{"compound": "MgZn4Te5", "space_group": "I-4m2", "method": "PBEsol", "energy of formation [eV per atom]": -0.47}
{"compound": "HfNbCSb", "space_group": "P63mc", "method": "HSE06", "lowest optical phonon at the zone centre (negative if imaginary) [cm⁻¹]": 76.60}